{"compound": "ZrPtAl5", "space_group": "P4/mmm", "method": "r2SCAN", "mean atoms-in-molecules (AIM) charge on Zr [e]": 0.93, "mean atoms-in-molecules (AIM) charge on Pt [e]": -4.55, "mean atoms-in-molecules (AIM) charge on Al [e]": 0.72}
{"compound": "Hf2CuGa3", "space_group": "Cm, monoclinic", "method": "r2SCAN", "Hf-5d N(E_F) per eV per Hf atom": 0.66, "Cu-3d N(E_F) per eV per Cu atom": 0.11, "Ga-4s N(E_F) per eV per Ga atom": 0.015, "Ga-4p N(E_F) per eV per Ga atom": 0.14}
{"compound": "TlAg2(CO3)2", "space_group": "P-1, triclinic", "method": "r2SCAN", "energy separation to the next valence band of the same spin [eV]": 0.06}
{"compound": "CaAg3In3", "space_group": "Pmmn, orthorhombic", "method": "r2SCAN", "Ag 4d orbital occupancy per atom": 9.8, "silver 4d band centre (filled states only, Fermi level at zero) [eV]": -5.25, "In 5s orbital occupancy per atom": 1.3, "indium 5s band centre (filled states only, Fermi level at zero) [eV]": -5.53, "In 5p orbital occupancy per atom": 2.4, "indium 5p band centre (filled states only, Fermi level at zero) [eV]": -2.82}
{"compound": "Sr3Pd8Bi", "space_group": "R3m, rhombohedral", "method": "r2SCAN", "real part of the dielectric function at 633 nm": -1.3, "imaginary part of the dielectric function at 633 nm": 19}
{"compound": "Na4Np3TaN8", "space_group": "R-3m, rhombohedral", "method": "r2SCAN", "cell volume per atom [A^3/atom]": 14.0}
{"compound": "beta-thorium disilicide", "experiment": "band gap = 0 eV (β, a metal, no gap)", "method": "r2SCAN", "theoretical band gap [eV]": 0.00}
{"compound": "Tm(SeO3)F", "space_group": "P21/c, monoclinic", "method": "r2SCAN", "B_0 [GPa]": 76}